{"formula": "InGaSe2", "sg": "P-3m1", "case": "sheet, 2 layers", "xc": "HSE06@PBE", "theoretical smallest direct gap [eV]": 1.829}
{"formula": "S1 Te1 W1", "sg": "R3m", "case": "nanosheet, thickness of 2 layers", "xc": "PBE+D3(BJ)", "remark": "doubtful", "ionization energy [eV]": 3.20}
{"formula": "Ge6 Si5 Sn1", "sg": "Pm", "case": "neutral point defect Ge_{Si} (site 4 of 5), calculated in a cell of 24 atoms", "xc": "GGA-PBE", "mean outward shift of the defect site's first shell of neighbours [Å]": 0.040, "largest shift of a host atom [Å]": 0.045}
{"formula": "(100)-oriented TlSe-type TlInS2 surface", "case": "thickness t = 15.5 Å", "xc": "r²SCAN", "surface energy [J/m2]": 0.21}
{"formula": "S3 Se1 Zn4", "sg": "P-43m", "xc": "HSE06@PBE", "theoretical band gap [eV]": 3.03}
{"formula": "In4 S1 Te3", "case": "nanosheet", "xc": "GGA-PBEsol", "remark": "doubtful", "ionization energy [eV]": 5.49}
{"formula": "CaSeO4", "sg": "I41/a", "case": "(001) surface, 8.7 Å film", "xc": "HSE06@PBE", "theoretical smallest direct gap [eV]": 5.571}
{"formula": "Ge1 Ni2 Si1", "sg": "P21", "xc": "PW91", "remark": "doubtful: it includes the strain energy of another functional's geometry", "energy of formation [eV/atom]": -0.23}
{"formula": "Br1 Cl1 Li1 Na1", "sg": "R3m", "xc": "GGA-PBE", "lattice constant a [Å]": 3.947, "lattice constant c [Å]": 19.54}
{"formula": "Ge1 O8 Si2 Sn1", "sg": "P2", "xc": "GGA-PBEsol", "mean electron mass [m_e]": 0.29}
{"formula": "Br1 S1 Sb1", "sg": "Pnma", "case": "point defect P_{S}, 1/8 substitution", "xc": "PBE+D3", "remark": "doubtful: it includes the strain energy of another functional's geometry", "substitution energy [eV]": 1.87}
{"formula": "C1 N2 Ti3", "sg": "Immm", "xc": "DFT-LDA", "density of states within about 0.4 eV of the Fermi level [states/eV per atom]": 0.340}